Computed values

PBE run on GeSi4C [P3m1], In at the Ge position, under -2% of biaxial strain in the (0001) plane (on the ordered crystal's own axes), 1 in 4 (remark: doubtful: it includes the strain energy of another functional's geometry) finished: substitutional energy = 1.24 eV
PBE run on Au [Fm-3m], neutral B interstitial defect, 27-atom cell finished: displacement d_max of the most displaced host atom = 0.090 Å
PBEsol run on SnSi3 [P3m1], (11-20) surface, 8.0 Å film, hydrogen-capped finished: calculated smallest valence-to-conduction band gap at the same k-point = 1.864 eV
PBEsol run on InGaAl2Sb4 [Cm] finished: separation of the closest pair of atoms = 2.631 Å
PBEsol run on ordered Ba0.75Sr0.25 [P63/mmc], neutral H interstitial defect, 24-atom cell finished: displacement d_max of the most displaced host atom = 0.137 Å
r²SCAN run on Nb2MoWSe8, 2D sheet finished: mean nearest-neighbour (NN) spacing = 2.550 Å, geometric thickness (center to center of the outermost atoms) = 3.464 Å, lattice constant a = 6.803 Å, b = 11.79 Å, average bond length from W to its 6 closest atoms = 2.546 Å, average bond length from Mo to its 6 closest atoms = 2.558 Å
PET-MAD-S 1.6 (machine-learned potential) run on (110) LiAsSe2 surface [C2/m], 5.4 Å film finished: γ_surf = 0.14 J/m^2
PBE+D3(BJ) run on ordered ZrSe1.5S0.5 [Cm], 2D sheet, 2 layers finished: calculated band gap = 0.34 eV
LDA run on 4H-CdI2 finished: E_form = -0.89 eV per atom; vs experiment: CdI2 (phase not stated): formation enthalpy -48.6 kcal/mol (298 K)
PBE run on (001) Co2C surface [Pnnm], 5.7 Å film (remark: doubtful: it includes the strain energy of another functional's geometry) finished: γ_surf = 2.77 J/m^2
LDA run on Ca2HfSnO6 [P21/c] finished: mixing enthalpy with respect to Pnma CaSnO3 and Pnma CaHfO3 = -6.455 meV/atom
HSE06@PBE run on (010) ordered Hf0.5Zr0.5O2 surface [P21/m], 5.4 Å film finished: calculated band gap = 5.11 eV
PBE run on InGa2Al3P6 [P31m] finished: E_form = -0.48 eV per atom
PBE run on (100) Pb2CdAs2 surface [Cmc21], 4.5 Å film finished: γ_surf = 0.26 J/m^2
PBEsol run on rutile VO2 [P42/mnm], (100) surface, 11.4 Å film (remark: doubtful) finished: work function Φ = 5.73 eV; vs experiment: VO2 (P21/c): work function 4.81 eV
LDA run on Li3Al2 [R-3m], Zn at the Al position, 25% Zn finished: electronic DOS in a window of about ±0.4 eV centered on the Fermi energy = 0.241 states/eV per atom
vdW-DF-C09 run on GaP, (110) film, about 8 Å thick, with Sb for the outermost P finished: IP = 3.98 eV
MACE-MPA-0+D3(BJ) (machine-learned potential) run on Li4SrN2 [I41/amd] (remark: without LO-TO splitting) finished: maximum zone-center phonon frequency (no LO-TO splitting) = 765 cm-1
PBE+D3(BJ) run on Sb2Te3 [Pnma], 2D sheet, 1 layer finished: cleavage energy Ecl = 0.46 J/m^2
LDA run on GaAl5N3P3 [Cm], Ge at the Al position (site 1 of 5), 1 in 15 finished: calculated ε(lowest unoccupied) − ε(highest occupied) = 0.000 eV
PBE run on (11-20) MgCd2Te3 surface [P3m1], 7.0 Å film finished: mean nearest-neighbour (NN) spacing = 2.796 Å, slab thickness between the outermost nuclei = 5.067 Å, separation of the closest pair of atoms = 2.755 Å
LDA run on CoFe [Cmmm], (100) surface, 7.0 Å film finished: work function Φ = 3.69 eV
LDA run on ordered SnS1.5Se0.5 [Pm], 2D sheet, 3 layers (remark: doubtful) finished: CBM depth below vacuum = 5.47 eV
PBE run on (001) KSbSe2 surface [P2/c], 18.8 Å film finished: γ_surf = 0.12 J/m^2